With PBE0@PBE, we obtain for Sn3GeSe8 (P2/m) (remark: doubtful: the step to a band edge, which was taken from another method's bands, may not hold here) a theoretical bandgap of 1.25 eV.
With GW (G₀W₀@PBE), we obtain for Na3As-type sodium antimonide a theoretical bandgap of 1.02 eV. As measured, Na3Sb (P63/mmc) has a band gap of 1.1 eV (hexagonal, n-type photocathode).
Calculations on Ti$_3$NbC$_4$ (Pmmm, #47) ((001) in-plane biaxial strain of +2.4%, no out-of-plane cell relaxation) with PBEsol yield a theoretical bandgap of 0.00 eV.
With HSE06@PBE, we obtain for NaKH$_2$Te$_2$ (Pm, #6) (uniaxially strained by +2.4% along [010]) a theoretical bandgap of 2.87 eV.
Calculations on LuYLa$_2$O$_6$ (Cm, #8) with HSE06@PBE yield a theoretical bandgap of 5.96 eV.
With PBEsol, we obtain for a sheet of Ti2GeO2 (on the lattice of Ta2GeO2) a theoretical bandgap of 0.00 eV.
With WC, we obtain for vanadium dichloride (VCl$_2$) (C2/m, #12) ((001) in-plane biaxial strain of -3%) a theoretical bandgap of 1.10 eV.
With GW (G₀W₀@PBE), we obtain for h-BN (P63/mmc) (+1.2% uniaxial strain along [1-100]) a theoretical bandgap of 5.01 eV. Experimentally, unstrained BN (hexagonal (α-BN), P63/mmc) has a band gap of 6.0 eV (approximate).